Calculated properties

pristine TiN (100) facet, C atom (bonded to 3 H and F) of intact adsorbed CH3F, θ = 0.86 nm⁻² by r²SCAN on r²SCAN+rVV10 geometries -> atoms-in-molecules (AIM) charge on C in the ground state 0.43 e
clean diamond(100)-(2×1) surface with symmetric dimers, C atom (in CH3; bonded to 3 H, and to C of the surface) of reacted SiMe3Cl (split into C2H6ClSi (on C) and CH3 (on C)), θ = 0.99 nm⁻² by r²SCAN on r²SCAN+rVV10 geometries (remark: other products may be lower) -> atoms-in-molecules (AIM) charge on C in the ground state -0.05 e, Bader charge on core-ionised C, counting the hole's positive charge -1.16 e, Bader electrons gained by the adsorbate upon core-hole creation (overestimates the charge transfer) 0.68
4H-SiC (11-20), clean, C atom (in C4H12NSi; bonded to 3 H and Si; one of 2 alike) of reacted SiMe3(NMe2) (split into C4H12NSi (on C and Si) and CH3 (on Si)), θ = 0.93 nm⁻² by r²SCAN on r²SCAN+rVV10 geometries (remark: other products may be lower) -> atoms-in-molecules (AIM) charge on C in the ground state -0.71 e, Bader charge on core-ionised C, counting the hole's positive charge -1.42 e, Bader electrons gained by the adsorbate upon core-hole creation (overestimates the charge transfer) 0.21
silicon (100) surface (2×1) whose dimers each carry one hydrogen atom and one NH2 group, with all the groups on the same side of the row, C atom (in C5H2F6O2; bonded to 2 C and O) of reacted hexafluoroacetylacetone (enol) (inserted into a surface Si-Si bond), θ = 0.85 nm⁻² by r²SCAN on r²SCAN+rVV10 geometries (remark: other products may be lower; less sure, as electrons probably drifted into a level that the hole pulls down) -> Bader charge on core-ionised C, counting the hole's positive charge -0.54 e, Bader electrons gained by the adsorbate upon core-hole creation (overestimates the charge transfer) 0.25
pristine InP (110) facet, C atom (bonded to 3 H and Si; one of 6 alike) of intact adsorbed SiMe3(NHSiMe3), θ = 0.68 nm⁻² by r²SCAN on r²SCAN+rVV10 geometries -> atoms-in-molecules (AIM) charge on C in the ground state -0.69 e, Bader charge on core-ionised C, counting the hole's positive charge -1.40 e, Bader electrons gained by the adsorbate upon core-hole creation (overestimates the charge transfer) 0.13, initial-state ΔBE(C 1s) range across like atoms (max − min) 0.31 eV
silylated SiO2 (α-cristobalite, (101) face) with 2.4 –OSi(CH₃)₃ and 2.4 residual OH per nm², C atom (bonded to 3 H and Al; one of 2 alike) of intact adsorbed AlHMe2, θ = 0.61 nm⁻² by r²SCAN on r²SCAN+rVV10 geometries (remark: one of several forms of this termination) -> atoms-in-molecules (AIM) charge on C in the ground state -0.70 e, Bader charge on core-ionised C, counting the hole's positive charge -1.37 e, Bader electrons gained by the adsorbate upon core-hole creation (overestimates the charge transfer) 0.09, initial-state ΔBE(C 1s) range across like atoms (max − min) 0.23 eV
clean Pt(111), C atom (in C4H10AlO; bonded to H, O and 2 C) of the adsorbed product of the step AlMe2(OiPr) → AlMe(OiPr)* + Me*, θ = 0.94 nm⁻² by r²SCAN on r²SCAN+rVV10 geometries (remark: the program warned about the relaxation's electronic state; the product may have lower forms) -> atoms-in-molecules (AIM) charge on C in the ground state 0.47 e, Bader charge on core-ionised C, counting the hole's positive charge -0.58 e, Bader electrons gained by the adsorbate upon core-hole creation (overestimates the charge transfer) 0.46
bare Ir(111), C atom (in C4H10AlO; bonded to H, O and 2 C) of the adsorbed product of the step AlMe2(OiPr) → AlMe(OiPr)* + Me*, coverage 0.98 per nm² by r²SCAN on r²SCAN+rVV10 geometries (remark: the product may have lower forms) -> atoms-in-molecules (AIM) charge on C in the ground state 0.48 e, Bader charge on core-ionised C, counting the hole's positive charge -0.57 e, Bader electrons gained by the adsorbate upon core-hole creation (overestimates the charge transfer) 0.48